Computed values

r2SCAN+D3(BJ) predicts that a freestanding sheet of Sb2SSeTe (+4.5% biaxial strain in its plane) has a calculated E_gap of 0.73 eV. HSE06 predicts that Cd2AsCl in P3m1 (at 6 GPa) has a calculated E_gap of 0.00 eV. LDA gives tetragonal rutile tin(IV) oxide a calculated E_gap of 0.95 eV. In the lab, it shows a band gap of 3.54 eV. RPBE gives In3AsSb2 in I-4m2 a calculated E_gap of 0.00 eV.